Calculated properties

When trigonal MoBTe3 (P-3m1) is calculated with r2SCAN+D4, the B_0 is 37 GPa.
When monoclinic Se8O15 (C2) is calculated with r²SCAN, the B_0 is 24 GPa.
When ZnBeS2 (I-42d) is calculated with r²SCAN, the B_0 is 88 GPa.
When triclinic LiYMo6S8 (P-1) is calculated with r2SCAN+rVV10, the B_0 is 99 GPa.
When Ca8MgCd3As4Te6 (P-3m1) is calculated with r2SCAN+rVV10, the B_0 is 48 GPa.
We ran r²SCAN on triclinic Pa2GeO6 (P-1) and found that its B_0 is 97 GPa.
When BaMn3(P2O7)2 (P21/c) is calculated with r2SCAN+U, the B_0 is 85 GPa.
When triclinic NbXeF7 (P-1) is calculated with r2SCAN+rVV10, the B_0 is 13 GPa.
We ran r²SCAN on rhombohedral BaLa9Ge2S8 (R-3m) and found that its B_0 is 72 GPa.
We ran r²SCAN on monoclinic Ti4C2O (C2/m) and found that its B_0 is 193 GPa.
We ran r²SCAN on AlSi2C2N (Cmc21) and found that its B_0 is 221 GPa.
When tetragonal Nb5Tl2Te2 (P4/mmm) is calculated with r2SCAN+rVV10, the B_0 is 57 GPa.